Simulation summary

crystal  space group  case  method  result
Ti6V2CN3  Cm, #8  Sn(Ti) (site 1 of 6), 1/18 substitution  DFT-r2SCAN  density of electronic states g(E) within roughly 0.4 eV on either side of the Fermi level 0.607 states/eV per atom
ringwoodite (magnesium orthosilicate)  -  Ta(Mg), 1/8 substitution  DFT-HSE06  unit-cell parameter a 5.757 Å; c 8.223 Å; average nearest-neighbor distance at the 6-coordinate dopant site 2.162 Å; ΔV_atom/V_atom 4.122 %